DFT results

Compound  Symmetry  Functional  Result
HfMg<sub>4</sub>Sc  P4/mmm  r2SCAN  elastic constant (C11) 109 GPa; elastic constant (C12) 17.1 GPa; elastic constant (C13) 38.2 GPa; elastic constant (C33) 74.0 GPa; elastic constant (C44) 57.9 GPa; elastic constant (C66) 19.8 GPa
C14H11Br2N  P21  r2SCAN+rVV10  elastic constant (C11) 13.3 GPa; elastic constant (C12) 9.2 GPa; elastic constant (C13) 7.4 GPa; elastic constant (C22) 24.7 GPa; elastic constant (C23) 10.6 GPa; elastic constant (C33) 20.0 GPa
IrS<sub>2</sub>SeY<sub>4</sub>  P2/m  r2SCAN  elastic constant (C46) 16.3 GPa
Y2NiIrAl  Imm2  r2SCAN  elastic constant (C11) 176 GPa; elastic constant (C12) 97.6 GPa; elastic constant (C13) 86.4 GPa; elastic constant (C22) 161 GPa; elastic constant (C23) 62.5 GPa; elastic constant (C33) 191 GPa
CrMn<sub>2</sub>Se<sub>6</sub>  C2/m  r2SCAN+rVV10  elastic constant (C11) 45.1 GPa; elastic constant (C12) 26.8 GPa; elastic constant (C13) 39.8 GPa; elastic constant (C22) 94.5 GPa; elastic constant (C23) 25.5 GPa; elastic constant (C33) 53.9 GPa
Ga<sub>2</sub>S<sub>2</sub>Te<sub>2</sub>Zn  P1  r2SCAN+rVV10  elastic constant (C11) 60.1 GPa; elastic constant (C12) 31.5 GPa; elastic constant (C13) 36.5 GPa; elastic constant (C22) 67.7 GPa; elastic constant (C23) 35.6 GPa; elastic constant (C33) 73.1 GPa
Cu<sub>3</sub>GeRh<sub>4</sub>  I4/mmm  r2SCAN  elastic constant (C11) 347 GPa; elastic constant (C12) 106 GPa; elastic constant (C13) 192 GPa; elastic constant (C33) 253 GPa; elastic constant (C44) 119 GPa; elastic constant (C66) 31.2 GPa
half-Heusler GeInLi  -  r2SCAN  elastic constant (C11) 98.5 GPa; elastic constant (C12) 26.3 GPa; elastic constant (C44) 45.6 GPa
FeGa2S4  I-42m  r2SCAN  elastic constant (C11) 75.1 GPa; elastic constant (C12) 48.7 GPa; elastic constant (C13) 32.1 GPa; elastic constant (C33) 74.1 GPa; elastic constant (C44) 36.9 GPa; elastic constant (C66) 54.1 GPa
Cu<sub>2</sub>GaS<sub>2</sub>Se  Cc  r2SCAN  elastic constant (C46) -9.1 GPa
Ag<sub>2</sub>AuInMg<sub>2</sub>Sc<sub>2</sub>  P-4m2  r2SCAN  elastic constant (C11) 143 GPa; elastic constant (C12) 34.2 GPa; elastic constant (C13) 69.4 GPa; elastic constant (C33) 100 GPa; elastic constant (C44) 55.8 GPa; elastic constant (C66) 16.0 GPa
In<sub>6</sub>Se<sub>7</sub>  P2<sub>1</sub>/m  r2SCAN+rVV10  elastic constant (C11) 72.7 GPa; elastic constant (C12) 28.7 GPa; elastic constant (C13) 29.0 GPa; elastic constant (C22) 82.5 GPa; elastic constant (C23) 28.5 GPa; elastic constant (C33) 57.4 GPa